formula	space group	system	method	remark	result	measured
MgCd4Se2Te3	Cm	Se_Te (q = 0) center (next to 3 Cd and 1 Mg), simulation box of 30 atoms	hybrid DFT (HSE06)	-	theoretical maximum gap around the Fermi energy 1.577 eV; theoretical occupied-unoccupied gap 1.577 eV	-
Sc2RhGa8	P4/mmm	Vac_Ga (q = 0) center (site 1 of 3), simulation box of 33 atoms	DFT (PBEsol)	doubtful: it relaxed to a cell whose proportions differ from the given one's by over 8%	electronic DOS in a window of about ±0.4 eV centered on the Fermi energy 0.326 states/eV per atom	-
IrCu3	P4/nmm	(100) surface, 8.0 Å film	DFT (PBEsol)	-	electronic DOS in a window of about ±0.2 eV centered on the Fermi energy 0.623 states/eV per atom	-
LaAl3O6	C2/c	-	hybrid DFT (HSE06)	-	minimum distance between any two atoms 1.715 angstrom	-
TiRu2Pt2Al3	P4mm	(110) surface plane, 10.9-Å-thick slab	hybrid DFT (HSE06)	-	electronic DOS in a window of about ±0.2 eV centered on the Fermi energy 0.323 states/eV per atom	-
Zr4IrRhCo2	Amm2	-	BEEF-vdW	-	electronic DOS in a window of about ±0.4 eV centered on the Fermi energy 0.694 states/eV per atom; mixing energy relative to Zr2IrCo and Zr2RhCo in the Cmcm structure -0.408 meV per atom	-
PdCu3	P6_3/mmc	-	DFT (r2SCAN)	-	electronic DOS in a window of about ±0.4 eV centered on the Fermi energy 0.322 states/eV per atom	-
AgCu2VSe4	P-42m	Ag_V (q = 0) center, simulation box of 32 atoms	DFT (PBEsol)	doubtful: the moment doesn't fit the electron count, so bands are partly filled on this k-mesh	theoretical maximum gap around the Fermi energy 0.617 eV; theoretical occupied-unoccupied gap 0.000 eV	-
Fe5Pt3	Cmmm	Cu substituting for Pt (next to 8 Fe and 4 Pt), 1 in 12	DFT (PBEsol)	-	ΔE_sub 0.4 eV	-
V4Rh4Co	I4/mmm	(001) surface plane, 3.6-Å-thick slab	DFT (r2SCAN)	-	theoretical band gap Eg 0.0 eV	-
Cd6S5Se	C222	P_S center (site 2 of 3), sublattice concentration 1/10	DFT (LDA)	doubtful	net μ_spin per cell 0.186 Bohr magnetons; maximum spin magnetic moment on a single atom 0.099 Bohr magnetons	-
La2NiO4	Cmce	Sc substituting for La, 12.5% Sc	DFT (r2SCAN)	doubtful: the result may have an error that comes from the set-up or the analysis	mean distance between the dopant and its 8 nearest neighbours 2.386 angstrom	-
LuCoH3	Cmcm	-	DFT (r2SCAN)	-	length of lattice vector a 3.543 angstrom; b 10.79 angstrom; lattice constant c 4.421 angstrom	-
YRuP	P-62m	H_i (q = 0) center, pure-element reservoirs, 27-atom supercell	PET-MAD-S 1.6 (machine-learned potential)	-	defect formation enthalpy ΔHf 0.2 eV	-
Fr2Ni3S4	Fmmm	(110) surface, 10.1 Å film	DFT (PBEsol)	-	maximum spin magnetic moment on a single atom 0.490 Bohr magnetons	-
Sr2AuAg3Al4	C222	-	HISS	-	electronic DOS in a window of about ±0.4 eV centered on the Fermi energy 0.384 states/eV per atom	-
La2ZnIrO6	P21/c	(010) surface, 5.7 Å film	hybrid DFT (HSE06)	-	net magnetic moment μ 0.1 μB per atom	-
MgLa3AlS7	P6_3	Cl_S center (site 3 of 3), sublattice concentration 1/14	DFT (PBEsol)	doubtful	net μ_spin per cell 0.298 Bohr magnetons; maximum spin magnetic moment on a single atom 0.026 Bohr magnetons	-
Y2CN2O2	P6_3/mmc	Al_C center, sublattice concentration 1/6	DFT (PBEsol)	-	theoretical maximum gap around the Fermi energy 2.578 eV; theoretical occupied-unoccupied gap 0.000 eV	-
germanium disulfide	P4_2/nmc	substitutional vanadium on the Ge site, sublattice concentration 1/8	rVV10	-	ΔE_sub -1.2 eV	-
BaMgCuAs2	I-4m2	(100) surface plane, 8.4-Å-thick slab	DFT (PBEsol)	-	electronic DOS in a window of about ±0.2 eV centered on the Fermi energy 0.274 states/eV per atom	-
rock-salt zirconium carbide	-	Mo_Zr center, sublattice concentration 1/16	hybrid DFT (HSE06)	doubtful: it includes the strain energy of another functional's geometry	ΔE_sub 2.1 eV	-
alpha-quartz silica	-	Nb_Si center, sublattice concentration 1/9	DFT (LDA)	-	net μ_spin per cell 1 Bohr magnetons	-
InSb3SeSTe4	Pm	-	PBEsol+D3	-	theoretical band gap Eg 0.2 eV	-
SrCd2	-	(110) thin film, thickness ~11 Å, Ag replacing the outermost Cd atoms	WC	-	electronic DOS in a window of about ±0.2 eV centered on the Fermi energy 0.714 states/eV per atom	-
SrMg2AuGa	I4mm	Au_Ga (q = 0) center, simulation box of 25 atoms	r2SCAN+D4	-	electronic DOS in a window of about ±0.4 eV centered on the Fermi energy 0.505 states/eV per atom	-
Y2Al3Si2	C2/m	Ta substituting for Y, 1 in 8	r2SCAN+SOC	doubtful: it includes the strain energy of another functional's geometry	ΔE_sub 2.1 eV	-
NbCr	Pm-3m	(110) surface plane, 8.7-Å-thick slab	rVV10	-	electronic DOS in a window of about ±0.2 eV centered on the Fermi energy 1.208 states/eV per atom	-
Ta2Fe3Sn	P6_3/mmc	-	DFT (PBEsol)	-	electronic DOS in a window of about ±0.4 eV centered on the Fermi energy 1.005 states/eV per atom; spin polarization P close to the Fermi level 3.10 %; maximum spin magnetic moment on a single atom 1.571 Bohr magnetons	-
In2S3	Cc	-	hybrid DFT (HSE06)	-	onset of the high-absorption region (α ≥ 10/μm) 3.863 eV; R(589 nm) 16.48 %; n at 589 nm 2.367; k (589 nm) 0.000; n at 193 nm 2.598; k (193 nm) 1.544	In2S3 (γ, P-3m1): refractive index 2.84 (300 K, Sb-doped)
VRh2Ga	I4/mmm	-	PBEsol+DMFT	-	highest long-lived on-site d-electron moment in the paramagnetic (PM) phase 0.582 Bohr magnetons; maximum instantaneous local moment of a d shell 1.874 Bohr magnetons; effective mass enhancement 1.428	-
Co2NiSi3	P-3m1	(11-20) surface plane, 7.8-Å-thick slab	DFT (LDA)	-	electronic DOS in a window of about ±0.2 eV centered on the Fermi energy 0.668 states/eV per atom	-